Calculated properties

La2RuCu3Sn4 in #115; r²SCAN; E_form: -0.44 eV atom⁻¹
Pt2Bi3 in #167; r2SCAN+rVV10; E_form: -0.19 eV atom⁻¹